Calculated properties

| Formula | Symmetry | Functional | Heat of formation [eV/atom] | measured |
|---|---|---|---|---|
| rhombohedral intermetallic NbNi | R-3m, no. 166 | r2SCAN | -0.21 | NbNi (phase not stated): formation enthalpy = -45.2 kJ/mol, or -0.234 eV/atom |
| trigonal W6Re2PtC7 (tungsten rhenium platinum carbide) | P-3m1, no. 164 | r2SCAN | -0.14 | - |